Computed values

We ran r²SCAN+U on NpInPb2Br8 in P2/m and found that its net moment is 0.33 μB per atom.

We ran r²SCAN+U+rVV10 on C5H11MnNO6 in Cc and found that its net moment is 0.00 μB per atom.

We ran r2SCAN on Pt8PdNi2 in C2/m and found that its net moment is 0.40 μB per atom.

When Ce2KS6 in Immm is calculated with r²SCAN+rVV10, the net moment is 0.11 μB per atom.

We ran r2SCAN on CuNi2Sc5 in I4/mcm and found that its net moment is 0.08 μB per atom.

We ran r2SCAN on Ga3Ni2Co in P4/mmm and found that its net moment is 0.18 μB per atom.

We ran r2SCAN on ZrNi6Ga in P4/mmm and found that its net moment is 0.06 μB per atom.

We ran r2SCAN on AuAgHf in P4/mmm and found that its net moment is 0.03 μB per atom.